* silicon substituting for hafnium near the interface of amorphous HfO₂ on amorphous InGaZn₄O₇, 2.5 Å deep in the a-HfO₂ layer measured from interface 1, bonded to 7 O: HISS (remark: one site in one model; a metastable level in HSE06; includes a wider rearrangement of the stack; involves a charge at which the stack's own anions bond to each other; not converged with the cell's size; the same calculation in HSE06 missed its lab check) +2/+1 trap level above the valence band edge of amorphous InGaZn₄O₇ 2.39 eV
* nitrogen substituting for oxygen near the interface of amorphous Al₂O₃ on amorphous InGaZn₄O₇, interface 1, depth 6.4 Å into a-InGaZn₄O₇, CN(Ga) = 1, CN(In) = 1, CN(Zn) = 2: HISS (remark: one site in one model; a metastable level in HSE06; includes a wider rearrangement of the stack; the same calculation in HSE06 missed its lab check) +2/-1 trap level above the valence band edge of amorphous InGaZn₄O₇ 1.96 eV